[optB88-vdW] PbClI (#62) (remark: doubtful): harmonic mean of the directional hole effective masses = 1.581 m_0
[r2SCAN meta-GGA] Ag₆SO₆ (#148) (remark: doubtful: the gap is so narrow that the bands may be inverted): harmonic mean of the directional hole effective masses = 1.570 m_0
[rVV10] C₁₆H₁₆N₂O₄ (#2) (remark: doubtful): harmonic mean of the directional hole effective masses = 2.845 m_0
[HSE06 hybrid DFT] radium strontium oxide RaSrO₄ (#12), at p = 12 GPa (remark: doubtful): harmonic mean of the directional hole effective masses = 2.554 m_0
[DFT (PBEsol)] KAg₂PCl₆ (#146), biaxial ε∥ = +1%, (0001) plane (remark: doubtful): harmonic mean of the directional hole effective masses = 2.329 m_0
[DFT (PBEsol)] BeNaAgSiSe₄ (#5): harmonic mean of the directional hole effective masses = 1.605 m_0, E − E(I4̄ order, 100% unlike pairs) = 30.32 meV per atom
[OFR2] InSbSSe₂ (#156), [112̄0] axis strained uniaxially by -1%: harmonic mean of the directional hole effective masses = 0.519 m_0, median optical excitation energy = 3.145 eV
[DFT (PBEsol)] tungsten trioxide (#60) (remark: doubtful): harmonic mean of the directional hole effective masses = 1.778 m_0
[MS2] lanthanum yttrium aluminum oxide La₂YAlO₆ (#148): harmonic mean of the directional hole effective masses = 1.473 m_0
[r2SCAN+rVV10] C8H12S4 (P-1) (remark: doubtful): harmonic mean of the directional hole effective masses = 2.168 m_0
[r2SCAN meta-GGA] Cs3Na3Sb2 (P3m1) (remark: doubtful): harmonic mean of the directional hole effective masses = 0.796 m_0
[rSCAN] Pb2ZrTiO6 (P4/mmm): harmonic mean of the directional hole effective masses = 0.468 m_0
[TASK] C20H10Cl8O4 (P-1): harmonic mean of the directional hole effective masses = 2.681 m_0
[rev-vdW-DF2] Ga4TeS3 (Pm), +3.38% shear strain between [100] and [010]: harmonic mean of the directional hole effective masses = 0.338 m_0, elastic strain energy = 2.829 meV per atom, σ_shear = 1.107 GPa
[r2SCAN meta-GGA] ordered In₀.₁₂₅Ga₀.₆₂₅Al₀.₂₅As (#5): harmonic mean of the directional hole effective masses = 0.156 m_0
[r2SCAN meta-GGA] ordered ZnPbS₀.₅SeTe₀.₅ (#38) (remark: doubtful): harmonic mean of the directional hole effective masses = 0.557 m_0